Calculated properties

Q: What does r2SCAN give for MgAlTa2N5 (#8)?
A: The crystallographic density D_x is 8.18 g/cm3 and the atomisation energy per atom is 6.23 eV/atom.

Task: estimate the r2SCAN result for Ca5Pt3Au2 (Cmcm).
Answer: crystallographic density D_x 8.25 g/cm3, decomposition energy (negative if stable) 1 meV atom⁻¹, atomisation energy per atom 4.37 eV/atom and density of states at the Fermi energy 0.33 per eV per atom

Q: What does r2SCAN give for Fe3Cr8S16 (#122)?
A: The crystallographic density D_x is 3.72 g/cm3, the decomposition energy (negative if stable) is -1 meV atom⁻¹ and the atomisation energy per atom is 4.23 eV/atom.

Q: What does r2SCAN give for VRuOs (Ama2)?
A: The crystallographic density D_x is 13.85 g/cm3, the atomisation energy per atom is 6.44 eV/atom and the density of states at the Fermi energy is 1.047 per eV per atom.